DFT results

According to DFT (PBEsol), Ti incorporated on the Zr sublattice in cubic BaO3Zr in Pm-3m (1 in every 8 substituted) has an energy of substitution of 1.03 eV.

According to GLLB-SC, a 2D form of S4TeZr in C2/m (1 layer thick) has a computed minimum direct band gap of 2.169 eV.

At the DFT (r2SCAN) level, Au incorporated on the Co sublattice (site 3 of 3) in Co5Fe9Mn2 in P4/mmm (1 in every 10 substituted) shows a density of electronic states g(E) within roughly 0.4 eV on either side of the Fermi level of 0.535 states/eV per atom, a spin polarisation near the Fermi level of -18.33 %, a total spin moment per cell of 76.53 μB and a largest single-site spin moment (m_max) of 2.859 μB.

According to vdW-DF3-opt2, the (100) surface of Ir3Zn in I4/mmm (3.8 Å film) has a density of electronic states g(E) within roughly 0.2 eV on either side of the Fermi level of 0.923 states/eV per atom.

At the DFT (r2SCAN) level, a 2D form of Se2Ta shows a lattice parameter a of 3.470 angstrom and a thickness d from the bottommost to the topmost atom of 3.319 angstrom.

According to DFT (r2SCAN), a (001)-oriented Mo2Ta5 surface in C2/m (7.2 Å thick layer) has an average nearest-neighbour interatomic distance of 2.666 angstrom, a slab thickness between the outermost nuclei of 5.863 angstrom and a shortest interatomic distance of 2.601 angstrom.

At the HSEsol level, a (11-20)-oriented CdCl6SbTl surface in P312 (13.7 Å thick layer) shows a computed bandgap energy of 4.09 eV.

At the optB86b-vdW level, Bi incorporated on the Ge sublattice in orthorhombic GeS in Pnma (1 in every 16 substituted) shows a computed largest E_g near the Fermi energy of 0.657 eV and a computed energy separation between the highest filled and lowest empty states of 0.000 eV. Experiment gives undoped GeS (orthorhombic, Pnma) a band gap of 1.65 eV (direct).

According to DD-r²SCANH, half-Heusler LiZnAs in F-43m has a computed largest E_g near the Fermi energy of 1.723 eV and a computed energy separation between the highest filled and lowest empty states of 1.723 eV. As measured, LiZnAs (F-43m) has a band gap of 1.51 eV.

At the DFT (r2SCAN) level, neutral interstitial Ag in AgNiSr3 in P-1 (30-atom cell, chemical potentials of the pure elements) shows an energy of formation of 0.11 eV.

At the PBE0@PBE level, a 2D form of 1T-HfSe2 (4 layers thick) shows an ionization potential of 6.35 eV.

At the DFT (r2SCAN) level, In substituting for Zn in CaZn2Ga3 in P6/mmm (1 in 12) shows an energy of substitution of 0.74 eV.

According to HISS+SOC, the (100) surface of TaGeSb in P4/nmm (7.4 Å film) has a computed bandgap energy of 0.00 eV.

According to hybrid DFT (HSE06), thiospinel NiRh2S4 has a computed bandgap energy of 0.00 eV.

At the hybrid DFT (HSE06) level, a (10-11)-oriented BaF6V2 surface in P-31m (14.3 Å thick layer) (remark: not the ground state) shows an E_vac − E_CBM of 1.38 eV.

According to DFT (r2SCAN), Nb substituting for V in V2W3N5 in P-6m2 (1 in 8) has a lattice parameter a of 2.826 angstrom, a cell parameter along the c axis of 14.00 angstrom, an average distance from the dopant site to its 6 nearest neighbors of 2.150 angstrom and a ΔV/V (per-atom volumes) of 1.378 %.